Simulation summary

Crystal	Case	Theory	Remark	Segregation energy from substitutional solution in bulk aluminum (negative when the solute is bound) [eV]
Cu at the Σ5 (210)[001] symmetric tilt grain boundary in fcc Al	substituting for Al 2.0 Å from the boundary plane, one solute atom per 0.89 nm²	r2SCAN	this method missed its lab check	-0.03